Computed values

[optB88-vdW] Rb2ScO6Cl (space group Fm-3m): formation energy = -1.11 eV/atom